Within Boltzmann equation in r²SCAN, with Al's mass set to 69.7, YAB (YAl3(BO3)4) (R32) (temperature: 300, grain: 20, mass of: Al, mass: 69.7) is found to have a mean phonon thermal conductivity κph for 20 nm grains at 300 K from the Boltzmann transport equation with r2SCAN force constants and an altered mass for one atomic species of 4.09 W/mK.
La3Al5O12 (Ia-3d) (temperature: 300, grain: 20, mass of: La, mass: 45.0) was studied in Boltzmann equation in r²SCAN, with La's mass set to 45, where its mean phonon thermal conductivity κph for 20 nm grains at 300 K from the Boltzmann transport equation with r2SCAN force constants and an altered mass for one atomic species equals 3.61 W/mK.